Computed values

Compound; Space group; System; Theory; Remark; (0/-2) transition level above the valence band maximum under +2% biaxial (001) in-plane strain, for the lowest-energy orientation [eV]
MgO; Fm-3m; (Ga_{Mg}–H_{i}) defect complex, charge-state-specific ground-state geometry; HSE06 hybrid DFT; "it may have changed its form; not checked against measurements"; 6.022